Simulation summary

O at an interstitial site in amorphous In-Ga-Zn oxide (In:Ga:Zn = 1:1:2 at. ratio), site hosting a peroxo group at defect charge 0, one O having Ga neighbors at 1.97 and 2.05 Å, its partner Ga at 1.92 Å and Zn at 1.95 Å
functional: DD-PBE0
remark: a learned potential made the glass; not checked against measurements, and a related check on crystals missed; a single hole may be bound too weakly; one site in one model; includes a lasting rearrangement of the glass
charge-state transition level (0/-) under the CBM: 0.71 eV
charge-state transition level (-/2-) under the CBM: 1.59 eV
charge-state transition level (0/-) referenced to the VBM: 2.79 eV
charge-state transition level (-/2-) referenced to the VBM: 1.91 eV

amorphous indium zinc oxide with an atomic In:Zn ratio of 1:2, O vacancy holding one H (charge 0; as H on metal; the missing O was bonded to 1 In and 2 Zn; nearest metals Zn at 1.8 Å, Zn at 2.0 Å, In at 2.1 Å, In at 3.2 Å and Zn at 3.3 Å)
functional: LAK on r²SCAN geometries
remark: not checked against measurements; a learned potential made the glass; it may ionize in a larger cell; this form is never the stable one in HSE06
standard deviation of the complete electron paramagnetic resonance line shape from hyperfine coupling to indium, gallium and hydrogen nuclei: 279.6 mT
standard deviation of the full EPR spectrum due to In, Ga and H hyperfine splittings excluding the largest-contributing nucleus: 147.8 mT
spin-density participation ratio normalised to a cell of about 160 atoms: 0.074

HfZrO4 (P-1), W on Zr's site, an ordered alloy
functional: HSE
zero-phonon line (ZPL) for hole capture at q = +1: 2.83 eV
Franck–Condon relaxation energy on hole trapping by the +1 charge state: 0.88 eV
mean phonon energy E_ph for capture of a hole by the +1 charge state: 80 meV
lower-bound Huang-Rhys factor for capture of a hole by the defect with charge +1: 11.1
classical barrier ΔE_b for non-radiative hole capture in the +1 charge state: 1.07 eV
photoluminescence peak energy for radiative recombination of a valence-band hole with the defect in charge state +1: 1.95 eV

layer of adsorbed CN on aluminum-terminated Al3Ti (110), periodic surface cell of 1.4 square nanometres
functional: rev-vdW-DF2
remark: the surface itself rearranges; at best metastable in rev-vdW-DF2; may be far too high, as forms that rebuild the surface were set aside
work function Φ at 10.0 nm⁻²: 4.75 eV